Computed values

the gas-phase abstraction Ta(N(CH3)2)5 + CH3 → Ta(CH3NCH2)(N(CH3)2)4 + CH4 was studied in ωB97X-D3(BJ), where its reaction entropy at 298 K and 1 bar equals 6.4 J/(mol K) and its zero-point contribution to the reaction enthalpy equals 3.0 kJ/mol.

Within ωB97X-D3(BJ), the gas-phase reaction Si(CH3)3(NHSi(CH3)3) + SiCl(OSiH3)3 → SiCl(CH3)3 + Si(CH3)3(NHSi(OSiH3)3) (second reactant: a molecular model of a chloride; surface modeled: silica) is found to have a reaction entropy at 298 K and 1 bar of -18.5 J/(mol K).

Within ωB97X-D3(BJ), the gas-phase reaction of CrO2Cl2 with (CH3)3CNH2 giving CrO2((CH3)3CNH)Cl and HCl is found to have a reaction entropy at 298 K and 1 bar of -25.7 J/(mol K) and a zero-point contribution to the reaction enthalpy of -11.4 kJ/mol.

the gas-phase protolysis SiHCl2OH + H2O → SiCl2(OH)2 + H2 was studied in ωB97X-D3(BJ), where its reaction entropy at 298 K and 1 bar equals -28.5 J/(mol K) and its zero-point contribution to the reaction enthalpy equals -15.1 kJ/mol.